Relaxed structures from a DFT study of monolayer boron phosphide on a polar monolayer of CuInP2Se6; 2×2 on 1×1 cells, the polar layer strained to fit

They can include metastable forms, forms that only their symmetry keeps from distorting, and reference structures, such as a clean host or a free molecule. Many lattices were held, and may come from another functional.

A free-standing sheet (1 Cu, 1 In, 2 P and 6 Se atoms), relaxed in r2SCAN+rVV10:
10
Lattice="5.5403 -3.1987 0 5.5403 3.1987 0 0 0 18" pbc="T T F"
Se 5.407 -1.103 7.247
Se 1.881 -0.932 7.247
Se 3.792 2.035 7.247
P 0 0 7.825
In 7.387 0 8.731
P 0 0 10.075
Cu 3.694 0 10.303
Se 7.279 -2.005 10.754
Se 9.178 0.909 10.754
Se 5.704 1.096 10.754

A free-standing sheet (1 Cu, 1 In, 2 P and 6 Se atoms), relaxed in rev-vdW-DF2:
10
Lattice="5.5599 -3.21 0 5.5599 3.21 0 0 0 18" pbc="T T F"
Se 5.377 -1.088 7.234
Se 1.929 -0.902 7.234
Se 3.814 1.99 7.234
P 0 0 7.81
In 7.413 0 8.695
P 0 0 10.081
Cu 3.707 0 10.332
Se 7.309 -1.983 10.767
Se 9.182 0.901 10.767
Se 5.748 1.082 10.767

A free-standing sheet (4 B, 1 Cu, 1 In, 6 P and 6 Se atoms), loosely relaxed in rev-vdW-DF2:
18
Lattice="5.5599 -3.21 0 5.5599 3.21 0 0 0 21" pbc="T T F"
Se 5.674 -1.227 6.923
Se 9.346 -0.893 6.923
Se 7.22 2.12 6.923
P 7.413 0 7.499
In 3.707 0 8.369
P 7.413 0 9.774
Cu 0 0 10.048
Se 3.602 -1.971 10.452
Se 5.466 0.895 10.452
Se 2.052 1.076 10.452
B 2.78 -1.605 14.084
P 6.485 -1.604 14.085
B 0 0 14.082
P 3.707 0 14.083
B 5.56 0 14.084
P 9.267 -0.002 14.085
B 2.78 1.605 14.084
P 6.488 1.606 14.085

A free-standing sheet (4 B, 1 Cu, 1 In, 6 P and 6 Se atoms), loosely relaxed in rev-vdW-DF2:
18
Lattice="5.5599 -3.21 0 5.5599 3.21 0 0 0 21" pbc="T T F"
Se 5.671 -1.224 6.887
Se 9.345 -0.897 6.887
Se 7.224 2.121 6.887
P 7.413 0 7.463
In 3.707 0 8.337
P 7.413 0 9.735
Cu 0 0 10.057
Se 3.597 -1.975 10.423
Se 5.471 0.892 10.423
Se 2.051 1.082 10.423
P 2.779 -1.604 14.12
B 4.633 -1.605 14.109
P 0 0 14.064
B 1.854 0 14.109
P 5.56 -0.002 14.12
B 7.413 0 14.114
P 2.781 1.606 14.12
B 4.633 1.605 14.109

A free-standing sheet (4 B, 1 Cu, 1 In, 6 P and 6 Se atoms), loosely relaxed in rev-vdW-DF2:
18
Lattice="5.5599 -3.21 0 5.5599 3.21 0 0 0 21" pbc="T T F"
Se 5.668 -1.225 6.922
Se 9.347 -0.899 6.922
Se 7.225 2.124 6.922
P 7.413 0 7.491
In 3.707 0 8.38
P 7.413 0 9.76
Cu 0 0 10.067
Se 3.595 -1.979 10.461
Se 5.477 0.893 10.461
Se 2.048 1.087 10.461
B 2.78 -1.605 14.076
P 4.636 -1.604 14.077
B 0 0 14.072
P 1.853 -0.003 14.077
B 5.56 0 14.076
P 7.413 0 14.067
B 2.78 1.605 14.076
P 4.631 1.607 14.077

A free-standing sheet (4 B, 1 Cu, 1 In, 6 P and 6 Se atoms), loosely relaxed in rev-vdW-DF2:
18
Lattice="5.5599 -3.21 0 5.5599 3.21 0 0 0 21" pbc="T T F"
Se 5.673 -1.226 6.88
Se 9.345 -0.894 6.88
Se 7.221 2.12 6.88
P 7.413 0 7.459
In 3.707 0 8.324
P 7.413 0 9.732
Cu 0 0 10.051
Se 3.599 -1.97 10.413
Se 5.466 0.892 10.413
Se 2.054 1.078 10.413
P 2.779 -1.605 14.129
B 6.486 -1.605 14.118
P 0 0 14.077
B 3.707 0 14.123
P 5.56 -0.001 14.129
B 9.266 0 14.118
P 2.781 1.606 14.129
B 6.487 1.605 14.118

A free-standing sheet (4 B, 1 Cu, 1 In, 6 P and 6 Se atoms), loosely relaxed in rev-vdW-DF2:
18
Lattice="5.5599 -3.21 0 5.5599 3.21 0 0 0 21" pbc="T T F"
Se 5.672 -1.228 6.946
Se 9.347 -0.894 6.946
Se 7.221 2.122 6.946
P 7.413 0 7.518
In 3.707 0 8.397
P 7.413 0 9.79
Cu 0 0 10.084
Se 3.595 -1.971 10.481
Se 5.47 0.889 10.481
Se 2.055 1.082 10.481
P 3.707 0 14.028
B 4.634 -1.605 14.057
P 6.484 -1.604 14.056
B 1.853 0 14.057
B 7.413 0 14.054
P 9.266 -0.002 14.056
B 4.633 1.605 14.057
P 6.489 1.606 14.056

A free-standing sheet (4 B, 1 Cu, 1 In, 6 P and 6 Se atoms), relaxed in r2SCAN+rVV10:
18
Lattice="5.5403 -3.1987 0 5.5403 3.1987 0 0 0 21" pbc="T T F"
Se 5.642 -1.168 6.918
Se 9.271 -0.927 6.918
Se 7.248 2.095 6.918
P 7.387 0 7.494
In 3.694 0 8.391
P 7.387 0 9.744
Cu 0 0 10.058
Se 3.576 -1.994 10.43
Se 5.48 0.895 10.43
Se 2.025 1.099 10.43
P 4.619 -1.598 14.082
B 6.464 -1.6 14.08
P 1.847 -0.002 14.082
B 3.694 0 14.077
P 7.387 0 14.062
B 9.234 0.001 14.08
P 4.615 1.601 14.082
B 6.463 1.599 14.08

A free-standing sheet (4 B, 1 Cu, 1 In, 6 P and 6 Se atoms), loosely relaxed in rev-vdW-DF2:
18
Lattice="5.5599 -3.21 0 5.5599 3.21 0 0 0 21" pbc="T T F"
Se 3.894 -2.129 6.921
Se 1.769 0.903 6.921
Se 5.457 1.227 6.921
Cu 7.413 0 7.362
P 3.707 0 7.605
In 0 0 8.993
P 3.707 0 9.875
Se 9.089 -1.09 10.466
Se 5.631 -0.906 10.466
Se 7.519 1.996 10.466
B 2.779 -1.605 14.081
P 6.488 -1.606 14.078
B 0 0 14.075
P 3.707 0 14.067
B 5.56 0 14.081
P 9.267 0.002 14.078
B 2.78 1.605 14.081
P 6.484 1.604 14.078

A free-standing sheet (4 B, 1 Cu, 1 In, 6 P and 6 Se atoms), loosely relaxed in rev-vdW-DF2:
18
Lattice="5.5599 -3.21 0 5.5599 3.21 0 0 0 21" pbc="T T F"
Se 3.897 -2.129 6.921
Se 1.768 0.9 6.921
Se 5.456 1.229 6.921
Cu 7.413 0 7.354
P 3.707 0 7.604
In 0 0 8.999
P 3.707 0 9.874
Se 9.064 -1.087 10.448
Se 5.647 -0.886 10.448
Se 7.529 1.973 10.448
P 4.631 -1.606 14.096
B 6.486 -1.606 14.09
P 1.854 0.003 14.096
B 3.707 0 14.095
P 7.413 0 14.057
B 9.267 0 14.09
P 4.635 1.603 14.096
B 6.486 1.606 14.09

A free-standing sheet (4 B, 1 Cu, 1 In, 6 P and 6 Se atoms), loosely relaxed in rev-vdW-DF2:
18
Lattice="5.5599 -3.21 0 5.5599 3.21 0 0 0 21" pbc="T T F"
Se 3.893 -2.127 6.899
Se 1.771 0.902 6.899
Se 5.455 1.225 6.899
Cu 7.413 0 7.337
P 3.707 0 7.588
In 0 0 8.969
P 3.707 0 9.861
Se 9.083 -1.085 10.435
Se 5.638 -0.904 10.435
Se 7.518 1.989 10.435
P 2.781 -1.606 14.101
B 4.634 -1.605 14.1
P 0 0 14.091
B 1.853 -0.001 14.1
P 5.56 0.002 14.101
B 7.413 0 14.104
P 2.779 1.604 14.101
B 4.633 1.605 14.1

A free-standing sheet (4 B, 1 Cu, 1 In, 6 P and 6 Se atoms), loosely relaxed in rev-vdW-DF2:
18
Lattice="5.5599 -3.21 0 5.5599 3.21 0 0 0 21" pbc="T T F"
Se 3.894 -2.127 6.906
Se 1.771 0.901 6.906
Se 5.455 1.226 6.906
Cu 7.413 0 7.342
P 3.707 0 7.595
In 0 0 8.975
P 3.707 0 9.869
Se 9.069 -1.081 10.433
Se 5.649 -0.894 10.433
Se 7.521 1.975 10.433
B 2.78 -1.604 14.107
P 4.632 -1.606 14.112
B 0 0 14.107
P 1.853 0.002 14.112
B 5.559 0 14.107
P 7.413 0 14.085
B 2.78 1.604 14.107
P 4.635 1.604 14.112

A free-standing sheet (4 B, 1 Cu, 1 In, 6 P and 6 Se atoms), loosely relaxed in rev-vdW-DF2:
18
Lattice="5.5599 -3.21 0 5.5599 3.21 0 0 0 21" pbc="T T F"
Se 3.892 -2.127 6.902
Se 1.772 0.903 6.902
Se 5.456 1.224 6.902
Cu 7.413 0 7.346
P 3.707 0 7.591
In 0 0 8.97
P 3.707 0 9.863
Se 9.091 -1.087 10.447
Se 5.633 -0.91 10.447
Se 7.515 1.997 10.447
P 2.782 -1.606 14.097
B 6.486 -1.605 14.095
P 0 0 14.064
B 3.707 0 14.097
P 5.56 0.002 14.097
B 9.267 0 14.095
P 2.778 1.604 14.097
B 6.487 1.605 14.095

A free-standing sheet (4 B, 1 Cu, 1 In, 6 P and 6 Se atoms), relaxed in r2SCAN+rVV10:
18
Lattice="5.5403 -3.1987 0 5.5403 3.1987 0 0 0 21" pbc="T T F"
Se 3.858 -2.104 6.904
Se 1.789 0.91 6.904
Se 5.433 1.194 6.904
Cu 7.387 0 7.36
P 3.694 0 7.579
In 0 0 8.93
P 3.694 0 9.827
Se 9.093 -1.104 10.41
Se 5.577 -0.925 10.41
Se 7.49 2.03 10.41
B 4.617 -1.599 14.107
P 6.465 -1.6 14.108
B 1.847 0 14.107
P 3.694 0 14.098
B 7.387 0 14.106
P 9.234 0.002 14.108
B 4.617 1.6 14.107
P 6.462 1.598 14.108

A free-standing sheet (4 B, 1 Cu, 1 In, 6 P and 6 Se atoms), relaxed in rev-vdW-DF2:
18
Lattice="5.5599 -3.21 0 5.5599 3.21 0 0 0 21" pbc="T T F"
Se 5.67 -1.225 6.945
Se 9.346 -0.897 6.945
Se 7.224 2.123 6.945
P 7.413 0 7.518
In 3.707 0 8.399
P 7.413 0 9.788
Cu 0 0 10.112
Se 3.593 -1.973 10.485
Se 5.472 0.888 10.485
Se 2.055 1.085 10.485
P 4.635 -1.604 14.045
B 6.487 -1.605 14.045
P 1.853 -0.002 14.045
B 3.707 0 14.041
P 7.413 0 14.022
B 9.267 0 14.045
P 4.631 1.606 14.045
B 6.486 1.605 14.045

A free-standing sheet (4 B, 1 Cu, 1 In, 6 P and 6 Se atoms), relaxed in rev-vdW-DF2:
18
Lattice="5.5599 -3.21 0 5.5599 3.21 0 0 0 21" pbc="T T F"
Se 3.896 -2.13 6.927
Se 1.767 0.901 6.927
Se 5.457 1.229 6.927
Cu 7.413 0 7.363
P 3.707 0 7.609
In 0 0 9.003
P 3.707 0 9.878
Se 9.078 -1.09 10.464
Se 5.637 -0.896 10.464
Se 7.525 1.986 10.464
B 4.634 -1.605 14.075
P 6.488 -1.606 14.072
B 1.853 -0.001 14.075
P 3.707 0 14.068
B 7.413 0 14.074
P 9.267 0.002 14.072
B 4.633 1.605 14.075
P 6.484 1.604 14.072

A free-standing sheet (4 B, 1 Cu, 1 In, 6 P and 6 Se atoms), relaxed in optB86b-vdW:
18
Lattice="5.5626 -3.2116 0 5.5626 3.2116 0 0 0 21" pbc="T T F"
Se 5.671 -1.224 6.951
Se 9.35 -0.9 6.951
Se 7.229 2.124 6.951
P 7.417 0 7.521
In 3.708 0 8.405
P 7.417 0 9.789
Cu 0 0 10.094
Se 3.596 -1.977 10.484
Se 5.477 0.892 10.484
Se 2.052 1.086 10.484
P 4.638 -1.605 14.038
B 6.49 -1.606 14.037
P 1.854 -0.002 14.038
B 3.708 0 14.033
P 7.417 0 14.014
B 9.271 0 14.037
P 4.634 1.607 14.038
B 6.489 1.606 14.037

A free-standing sheet (4 B, 1 Cu, 1 In, 6 P and 6 Se atoms), relaxed in optB86b-vdW:
18
Lattice="5.5626 -3.2116 0 5.5626 3.2116 0 0 0 21" pbc="T T F"
Se 3.892 -2.132 6.933
Se 1.77 0.907 6.933
Se 5.463 1.225 6.933
Cu 7.417 0 7.4
P 3.708 0 7.611
In 0 0 8.998
P 3.708 0 9.878
Se 9.085 -1.09 10.462
Se 5.639 -0.899 10.462
Se 7.527 1.99 10.462
B 4.636 -1.605 14.069
P 6.492 -1.607 14.066
B 1.854 -0.001 14.069
P 3.708 0 14.062
B 7.417 0 14.067
P 9.271 0.002 14.066
B 4.635 1.606 14.069
P 6.488 1.605 14.066
